## RaMgPH [P3m1], -1% biaxial strain in the (0001) plane
DFT-PBEsol results
energy relative to the unstrained cell: 1.599 meV/atom
mean in-plane stress, positive in tension: -1.142 GPa

## Hg2Zn3S5 [R3m], +1% uniaxial strain along [11-20]
DFT-r2SCAN results
energy relative to the unstrained cell: 0.435 meV/atom
uniaxial stress, positive in tension: 0.632 GPa

## Sc2InAl3N6 [P-3m1], +0.8% biaxial strain in the (0001) plane
PET-OMAD-S (machine-learned potential) results
energy relative to the unstrained cell: 2.133 meV/atom
mean in-plane stress, positive in tension: 4.247 GPa

## t-Se, +4.5% biaxial strain in the (0001) plane, other dimensions held
r²SCAN+rVV10 results
energy relative to the unstrained cell: 7.685 meV/atom
mean in-plane stress, positive in tension: 1.003 GPa

## GaAl2N3 [P3m1], -3% uniaxial strain along [0001]
DFT-PBEsol results
energy relative to the unstrained cell: 12.41 meV/atom
uniaxial stress, positive in tension: -11.91 GPa

## alpha-Ga2O3 [R-3c], -2.4% biaxial strain in the (10-10) plane
GFN1-xTB (tight binding) results
energy relative to the unstrained cell: 7.620 meV/atom
mean in-plane stress, positive in tension: -5.005 GPa

## Ga2AlP2As [Cm], -0.8% uniaxial strain along [100]
DFT-r2SCAN results
energy relative to the unstrained cell: 0.577 meV/atom
uniaxial stress, positive in tension: -1.093 GPa

## wurtzite CdTe [P63mc], +3% biaxial strain in the (11-20) plane
DFT-r2SCAN results
energy relative to the unstrained cell: 12.34 meV/atom
mean in-plane stress, positive in tension: 1.874 GPa

## wolframite-type InVO4, +1.5% biaxial strain in the (100) plane, other dimensions held
DFT-r2SCAN results
energy relative to the unstrained cell: 5.903 meV/atom
mean in-plane stress, positive in tension: 5.553 GPa

## LuSb2O4Cl [P4/mmm], +2.4% biaxial strain in the (100) plane, other dimensions held
DFT-r2SCAN results
energy relative to the unstrained cell: 9.563 meV/atom
mean in-plane stress, positive in tension: 3.932 GPa

## rock-salt TaC [Fm-3m], +4.5% uniaxial strain along [110]
DFT (LDA) results
remark: doubtful
energy relative to the unstrained cell: 31.07 meV/atom

## NaMgBN2 [I-4m2], -2.25% uniaxial strain along [001], other dimensions held
SevenNet-l3i5 (machine-learned potential) results
energy relative to the unstrained cell: 2.388 meV/atom
uniaxial stress, positive in tension: -2.241 GPa

## KNaTeBr6 [P312], +0.5% uniaxial strain along [11-20]
PET-OMat-S (machine-learned potential) results
energy relative to the unstrained cell: 0.030 meV/atom
uniaxial stress, positive in tension: 0.048 GPa

## ScAuO2 [R-3m], +2% biaxial strain in the (0001) plane
DFT-PBEsol results
energy relative to the unstrained cell: 6.638 meV/atom
mean in-plane stress, positive in tension: 3.982 GPa

## alpha-quartz GeO2 [P3_121], +2.25% shear strain between [1-100] and [11-20]
rigid-ion Morse (force field) results
energy relative to the unstrained cell: 0.797 meV/atom
shear stress: 0.686 GPa

## In3AlSb3As [Cm], -1.5% uniaxial strain along [100], other dimensions held
DFT-r2SCAN results
energy relative to the unstrained cell: 2.042 meV/atom
uniaxial stress, positive in tension: -1.393 GPa